compound  case  theory  remark  In 1s XPS binding energy shift (initial-state approximation) referenced to the mean of all In sites in the defect-free film [eV]  initial-state ΔBE(In 1s) vs. the same atom without the defect [eV]
InGaZnO4 (amorphous, low density, 5.24 g/cm³)  In atom (bonded to 5 O; 3.58 Å from the defect) at interstitial H (charge +1; as a hydroxyl; nearest metals Zn at 2.4 Å, Zn at 2.5 Å, In at 2.7 Å, Ga at 3.5 Å and In at 3.6 Å)  r²SCAN  not checked against measurements; a learned potential made the glass; without the cell's charged background, about 0.2 eV higher per unit of positive charge; with the core hole its sign may differ  -0.50  -0.03